Q: What does r2SCAN give for a (10-10)-cut slab of Fe3Ga (about 13 Å thick, with Co for the outermost Fe)?
A: The electronic DOS in a window of about ±0.2 eV centered on the Fermi energy is 0.587 states/eV per atom, the spin polarisation of the electronic states near the Fermi level is -44.19 % and the maximum site-projected spin moment is 2.754 μ_B.

Q: What does LDA give for Y2HfRh2 [P4/mbm, No. 127]?
A: The electronic DOS in a window of about ±0.2 eV centered on the Fermi energy is 0.746 states/eV per atom.

Q: What does r2SCAN give for the (101) surface of Rh5AgIn4 [P4/mmm, No. 123] (6.2 Å film)?
A: The electronic DOS in a window of about ±0.2 eV centered on the Fermi energy is 0.626 states/eV per atom.

Q: What does PBEsol give for the (110) surface of ZrTi2Fe3 [P4/mmm, No. 123] (8.4 Å film)?
A: The electronic DOS in a window of about ±0.2 eV centered on the Fermi energy is 0.905 states/eV per atom, the spin polarisation of the electronic states near the Fermi level is -35.80 % and the maximum site-projected spin moment is 1.290 μ_B.

Q: What does PBEsol+SOC give for rock-salt neptunium arsenide?
A: The electronic DOS in a window of about ±0.2 eV centered on the Fermi energy is 2.756 states/eV per atom, the maximum site-projected spin moment is 3.119 μ_B and the largest single-atom μ_orb (magnitude) is 3.681 μ_B.
Experimentally, it has an ordered moment of 2.5 μB (NaCl type, single crystal, for Np, field-induced ferromagnetic state at 50 kOe, neutron diffraction).

Task: estimate the r2SCAN result for the (10-10) surface of Sr2Cu3Al6 [P-62m] (13.4 Å film).
Answer: electronic DOS in a window of about ±0.2 eV centered on the Fermi energy 0.337 states/eV per atom

Q: What does r2SCAN+SOC give for the (10-10) surface of Hf2AlB6 [P6/mmm] (18.5 Å film)?
A: The electronic DOS in a window of about ±0.2 eV centered on the Fermi energy is 0.234 states/eV per atom.

Task: estimate the AM05 result for the (11-20) surface of SrLaPt2As2 [P-3m1, No. 164] (6.4 Å film).
Answer: electronic DOS in a window of about ±0.2 eV centered on the Fermi energy 0.849 states/eV per atom

Task: estimate the PBEsol result for the (001) surface of Hf5Ru6Sn [Immm, No. 71] (6.8 Å film).
Answer: electronic DOS in a window of about ±0.2 eV centered on the Fermi energy 0.774 states/eV per atom

Q: What does rev-vdW-DF2 give for manganese thiogallate (MnGa2S4) [R3m, No. 160]?
A: The electronic DOS in a window of about ±0.2 eV centered on the Fermi energy is 0.305 states/eV per atom, the spin polarisation of the electronic states near the Fermi level is -5.06 % and the maximum site-projected spin moment is 3.825 μ_B.

Task: estimate the r2SCAN+SOC result for the (10-11) surface of WRh3 [P63/mmc, No. 194] (15.9 Å film).
Answer: electronic DOS in a window of about ±0.2 eV centered on the Fermi energy 0.877 states/eV per atom

Task: estimate the mBEEF result for a sheet of TaSn2S4Se2 [C2/m] (2 layers).
Answer: electronic DOS in a window of about ±0.2 eV centered on the Fermi energy 0.194 states/eV per atom

Task: estimate the PBEsol result for the (100) surface of DyAu2Al2 [P4/nmm] (4.3 Å film).
Answer: electronic DOS in a window of about ±0.2 eV centered on the Fermi energy 1.955 states/eV per atom, spin polarisation of the electronic states near the Fermi level -67.47 % and maximum site-projected spin moment 4.546 μ_B

Q: What does SCAN give for AuCuIn [I4mm, No. 107]?
A: The electronic DOS in a window of about ±0.2 eV centered on the Fermi energy is 0.275 states/eV per atom and the avg. Fermi velocity v_F is 11.78 10⁵ m/s.

Q: What does PBEsol give for the (100) surface of FeRh2Co [I-4m2, No. 119] (7.3 Å film)?
A: The electronic DOS in a window of about ±0.2 eV centered on the Fermi energy is 1.559 states/eV per atom, the spin polarisation of the electronic states near the Fermi level is -10.22 % and the maximum site-projected spin moment is 3.009 μ_B.

Task: estimate the HSE06 result for the (010) surface of Sc6Cu5Zn [Cmmm, No. 65] (20.5 Å film).
Answer: electronic DOS in a window of about ±0.2 eV centered on the Fermi energy 0.533 states/eV per atom